crystal & space group & case & theory & remark & result \\
\hline
interstitial H atom near the interface of an Al2O3 layer on Ge(001) & - & 2.2 Å into the amorphous Al2O3 from interface 2, the lower (001) face of Ge against Al2O3, bonded to 1 O at charge +1, bonded to 1 O at charge -1 & r2SCAN meta-GGA & one site in one model; the H stays a proton, with its electrons on the stack's own atoms; the same calculation in HSE06 missed its lab check & effective U for charge state 0 -0.83 eV \\
rock salt AlN with Be on 8.33% of the cation sites and Ti on 8.33% of the cation sites & - & stress-free, one quasi-random Al40Be4Ti4N48 cell & HSE06 on r2SCAN+rVV10 geometries & the same calculation in r2SCAN+rVV10 missed its lab check & relative energy with respect to the wurtzite phase 244.8 meV per formula unit \\
gaseous Mo(PMe3) & - & name: (trimethylphosphine)molybdenum & binary-encounter-Bethe (BEB) theory on G0W0 levels//ωB97X-D3(BJ) & not checked against measurements; a ground state's spin is unsure & peak electron-impact TICS 22.0 Å²; E(σ_max) for electron-impact ionization 61 eV \\
fifth transition state in the aqueous cleavage of the Si-N bond of Si(NH2)(OH)2-N(SiH3)2 (a cluster model of silicon nitride) by two HF & - & 3 further explicit waters, etchant at 1 mol/L, its parts already together, associative path; at this point: Si-N breaks & B3LYP-D4/C-PCM & - & Si–N distance to the leaving group 3.315 Å; imaginary frequency magnitude 50 cm-1 \\
4H-CSi & P63mc, #186 & As at the Si position complexed with P at the C position, hk configuration, C(h) and Si(k) sites, total magnetic moment 1 μ_B for q = +1 and 0 μ_B for q = 0 & DD-r2SCAN & one charge is never the lowest (negative U); the same atoms are lower as another defect; from an extrapolated curve; such barriers missed their lab check, and real ones can be far lower & classical activation energy for electron capture at charge +1, from the CC diagram 0.05 eV \\
polar Pca2_1 Hf0.5Zr0.5O2(001) slab between the (110) faces of two molybdenum electrodes shorted together & - & 8 cation planes thick, ordered alloy, bcc Mo strained to fit the film, single domain, polarization counted from cubic fluorite, with Sn in place of all the outermost cations at its top interface, at the top electrode & LDA on r2SCAN+rVV10 geometries & the same calculation in r2SCAN+rVV10 missed its lab check; an interface reacted; includes any change in the interface's bonding & Φn(P away from electrode) − Φn(P toward electrode) 0.58 eV \\
a-InGaZnO4 (cooling rate 3 K/ps) & - & In atom (with a share of the trapped electrons; neighbours O at 2.22, 2.22, 2.25, 2.50 and 2.58 Å; nearest metal In at 2.86 Å; 1.9 Å from the defect) at an O vacancy (charge 0; the missing O was bonded to 2 In and 2 Zn; nearest metals In at 1.9 Å, In at 1.9 Å, Zn at 2.2 Å, Zn at 2.3 Å and Ga at 3.4 Å) & r2SCAN meta-GGA & such values missed their lab check, which had only other elements; a learned potential made the glass; the sign means little, as η is near 1 & ¹¹⁵In NQCC (C_Q) -285 MHz; EFG asymmetry parameter η 1 \\
vapor-phase HF addition to WOCl4 producing W(OH)Cl4F & - & - & PBE0-D3(BJ)//ωB97X-D3(BJ) & not checked against measurements & 298 K activation enthalpy for the singlet channel measured from the separated-reactant asymptote 71.1 kJ mol⁻¹ \\
AlRh & Pm-3m, #221 & Mg at the Al position & PBEsol on r2SCAN geometries & not checked against measurements & solution energy of Mg relative to bulk Mg and bulk Al 0.60 eV \\
an α-In2Se3-type monolayer of In2S3 & - & at -1% biaxial strain, in a form with sixfold metals and the middle anion off-centre, on the polar form's lattice & r2SCAN meta-GGA & not checked against measurements & relative energy (polar phase set to zero) -8.83 meV per 5-atom cell \\
reaction (CH3)2NNH2* → N(CH3)2* + NH2* on Ru(0001) precovered with 1.3 dmbd per nm² & - & 1.59 nm² cell, dmbd: 2,3-dimethylbutadiene & harmonic transition-state theory on RPBE//rev-vdW-DF2 & may be too fast, as any rise to the separated fragments isn't counted & log10 of the forward rate constant in s⁻¹ at 200 °C 9.4; log10 of the forward rate constant in s⁻¹ at 300 °C 10.1; log10 of the forward rate constant in s⁻¹ at 400 °C 10.5 \\
near-interfacial V_O center in the SiO2 (amorphous)/β-Ga2O3(-201) stack & - & site with 3 Ga nearest neighbours, 1.7 Å into β-Ga2O3 from interface 2 & r2SCAN meta-GGA & one site in one model; a nearby site is lower; a lower state of another sort isn't counted; not converged with the cell's size; the same calculation in HSE06 missed its lab check & Fermi-level position of the +2/0 charge-state crossover above the β-Ga2O3 VBM 2.01 eV \\
conversion of the ring species cyclo[CCHCHCHCHCH]* to cyclo[CCCHCHCHCH]* with release of H* onto Ir(100) & - & - & rev-vdW-DF2 & this method missed its lab check & reaction barrier measured from the adsorbed reactant 0.37 eV \\
zircon-type HfO4Si & - & F at the O position complexed with F at the O position, charge +1, spin 1/2, about C2 symmetry, nucleus: Hf with 8 O at 2.11 to 2.27 Å, 3.66 Å from the atom with the most spin, mean of 2 alike & PBEsol on HSE06 geometries & this charge is never the stable one & net spin within the atom's Voronoi cell 0.007 electrons \\
Pt2Al3 & P-3m1 & free-standing 3.11 nm thick (0001) film, 30 atomic layers, both faces Al-terminated and cut 0.97 Å above the next Pt layer, 300 K, current along [11-20], by projection on atomic spheres & r2SCAN meta-GGA & - & relative surface-state contribution to the ballistic conductance (states with over 75% weight within 5 Å of the surface) 0.0 % \\
bromellite (BeO) & - & B at an interstitial site, q = +3, without phonon-carrier scattering, orientational average & PBEsol (partly with r2SCAN force constants) + T-matrix and Boltzmann transport & the same calculation in r2SCAN missed its lab check on dopants that give free carriers; the defect's scattering is probably a little low & κL at 300 K with 1 × 10¹⁷ defects/cm³ 370 W m-1 K-1; phononic thermal conductivity at 300 K with 1 × 10¹⁸ defects per cubic centimeter 363 W m-1 K-1; lattice thermal conductivity at 300 K for a defect concentration of 1 × 10¹⁹ cm⁻³ 309 W m-1 K-1; 300 K lattice thermal conductivity at a defect density of 1E20 cm-3 156 W m-1 K-1; lattice thermal conductivity (LTC) with 1 × 10^21 defects/cm^3 at T = 300 K 61.0 W m-1 K-1 \\
B20 RuSi & - & Mn at an interstitial site & HSE06 hybrid DFT & a lower state may be missing; a charge may not be stable; this method missed its lab check & upper limit of the stable charge-state range 2 e; lower end of the stable charge-state range -1 e \\
vitreous GeSe & - & reaction Ge-Ge + NH3 → Ge-NH2 + H-Ge of one molecule with one Ge-Ge bond, IS with molecule adjacent, typical 2.47 Å Ge–Ge bond with attacked Ge (2 Se, 2 Ge) and leaving Ge (2 Se, 2 Ge, angles to the bond 91°, 102°, 151°) & r2SCAN+rVV10 & a learned potential made the glass & q_Bader(attacked Ge) 0.69 e; AIM charge on the departing germanium atom 0.53 e; q_Bader(N of the molecule) -1.29 e; net Bader charge on the transferring H 0.44 e \\
S adsorbed on Si-terminated NbSi2(10-12) & - & most favorable site, 1.0 S atoms nm⁻² & rev-vdW-DF2 & - & smallest of the three sulfur vibration frequencies in the rigid-lattice approximation 196 cm-1; median of the three sulfur vibration frequencies in the rigid-lattice approximation 241 cm-1; highest of the three S normal-mode frequencies in a rigid host 308 cm-1 \\
H loss from adsorbed Si3H8 to give SiH3SiH2SiH2* and H* on the Co/Si termination of CoSi(100) in the presence of preadsorbed Si (13.7 atoms nm⁻²) & - & surface cell area 1.17 nm² & RPBE//rev-vdW-DF2 & not checked against measurements & surface reaction energy ΔE, each adsorbate in its own cell -1.23 eV \\
initially bare Si(111), with adatoms and rest atoms (2×2), after adsorbing 7.8 HBr per nm² & - & 1.53 nm² cell & HSE06//r2SCAN+rVV10 & a rebuilt layer, which a real surface needn't reach; r2SCAN+rVV10 missed its lab check on level shifts & ΔV_vac relative to the unmodified surface, referenced to the bulk-like potential in the slab interior 0.67 eV \\
near-interfacial V_Si center in a Si2N2O-on-Si(001) stack & - & 3.5 Å into the Si from interface 1, at a site bonded to 4 Si & HISS & one site in one model; a broken-symmetry spin state; the same calculation in HSE06 missed its lab check & trap energy ET − EV for the +1/0 transition, referenced to the Si valence band 0.14 eV \\
Si on Zr's site in a stack of amorphous ZrO2 between TiN(001) electrodes with 5.2 more O per nm² & - & interface 1, 2.5 Å from the electrode's outermost plane, site bonded to 1 N and 6 O, 8.6×10¹³ /cm² & LAK & one site in one model & Bader electrons gained by the electrode from the defect -0.15; Q_Bader(Si) 3.34 e \\
HfO4Zr & Pc, #7 & W at the Hf position complexed with Y at the Zr position, polar orthorhombic phase, Hf and Zr in alternate (001) planes, charge -1, spin 1, about C1 symmetry, nucleus: W with 7 O at 1.96 to 2.28 Å, part of the defect and with the most spin & PBEsol on HSE06 geometries & transition-metal guests' couplings missed their lab check; much of the isotropic part may be the PAW potential's error; the PAW potential made test molecules' isotropic parts too large; the orbital term is left out, and may be large; the isotropic part lacks core polarization & ¹⁸³W isotropic hyperfine coupling constant -108 MHz \\
shorted capacitor of wurtzite Al0.67Sc0.33N (0001) on Ti-ended TiN(111) and under W(110) & - & 8 cation planes thick, ordered alloy with zigzag chains of the rarer cation, rock-salt TiN and bcc W strained to fit the film, abrupt single-domain model, polarized away from the top interface & HSE06 band edges on the r2SCAN+rVV10 line-up & this method missed its lab check; the bottom electrode is strained by up to 5.6% & electron barrier Φe at the interface with negative bound polarization charge 1.38 eV; φBn at the interface where P points from the film into the electrode 2.16 eV; Schottky barrier for holes ΦBp (P away from the contact) 2.92 eV; hole barrier height for polarization directed toward the interface 2.15 eV \\
ZrSiO4 & I41/amd & N on O's site, charge +2, spin 1/2, about C1 symmetry, nucleus: O with 1 Si at 1.60 Å and 2 Zr at 2.16 to 2.32 Å, 2.8 Å from the atom with the most spin & DD-PBE0 on HSE06 geometries & a lower, rearranged state exists & isotropic hyperfine parameter a for ¹⁷O -3.72 MHz; anisotropic ¹⁷O hyperfine coupling constant b (A∥ = a + 2b) -4.54 MHz; ¹⁷O quadrupole coupling constant -2.75 MHz; net spin within the atom's Voronoi cell 0.024 electrons \\
hydroxylated wurtzite ZnO(0001), with 5.6 bridging OH per nm² & - & surface O atom (bonded to H and 2 Zn; accepting an H bond from O; 0.3 Å above the adsorbate-free surface's top heavy atom) beside intact adsorbed SiH2Cl2, coverage 0.92 per nm² & HSE06 ΔSCF on r2SCAN+rVV10 geometries & its lab check passed, but had no case like this; the slab has an unscreened polarization field; the slab's own field lowers the top's lines by roughly 0.2 eV against the substrate's; at best metastable, as a reacted form is lower; a bond of the surface opens & EB(O 1s) (adsorbate-free surface E_vac = 0, calibrated to one experimental line) 534.40 eV; O 1s BE shift from the substrate signal 1.29 eV \\
2H-AlN & - & B at the Al position complexed with S at the N position, charge state -1 & r2SCAN meta-GGA & - & N Bader charge averaged over 2 atoms located 1.9 Å from the center of the defect -2.31 e; atoms-in-molecules (AIM) charge of one nitrogen atom 2.0 Å from the defect's center -2.32 e; atoms-in-molecules (AIM) charge of one aluminum atom 2.8 Å from the defect's center 2.39 e; Al Bader charge averaged over 3 atoms located 3.0 Å from the center of the defect 2.37 e; Al Bader charge averaged over 4 atoms located 3.3 Å from the center of the defect 2.40 e; N Bader charge averaged over 2 atoms located 4.1 Å from the center of the defect -2.40 e \\
thermal W ALD on a W(110) surface with Cp2WH2 as precursor and H2O2 as co-reactant & - & doses: 10 Pa for 2 s then 100 Pa for 10 s, with 5 s purges & a mean-field microkinetic model on RPBE//rev-vdW-DF2 (worse than guessing on published processes) & this model missed its lab check; the precursor already loosens a ligand as it lands; the model has no sink for the precursor's carbon, so any that stays limits growth; saturation is unsure, as dense layers rebuild the surface; self-limited growth & net GPC (W, 400 °C) 1.4 atoms/nm² \\
AlAs & F-43m & in shear on (111) along [-1-12], other stresses relaxed & r2SCAN meta-GGA & past the first instability in r2SCAN & Al-As bond length (most elongated bond of this type) under a shear strain of 31.5% 2.607 Å; Al-As bond length (most elongated bond of this type) under a shear strain of 35% 2.654 Å \\
monoclinic ZrO2 & P21/c & Mn on Zr's site, charge +2, spin 1/2, about C1 symmetry, nucleus: O with 1 Mn at 2.00 Å and 2 Zr at 2.33 to 2.50 Å, 2.0 Å from the atom with the most spin & PBEsol on HSE06 geometries & the ground state is unsure; may be spin-contaminated & isotropic hyperfine parameter a for ¹⁷O 27.7 MHz; anisotropic ¹⁷O hyperfine coupling constant b (A∥ = a + 2b) 72.7 MHz; ¹⁷O quadrupole coupling constant -6.00 MHz; net spin within the atom's Voronoi cell -0.685 electrons \\
the aqueous equilibrium [Mn(H2O)6]³⁺ + C6H5O7³⁻ ⇌ [Mn(C6H5O7)(H2O)3] + 3 H2O & - & ligand, in any protonation state: citrate & LC-ωPBE-D3(BJ)/SMD//B3LYP-D4 with no outer waters & the same calculation in ωB97M-V/SMD missed its lab check; the method's mean absolute error on like measurements is 10.4 log units & log10 of the stability constant at 25 °C 46.2 \\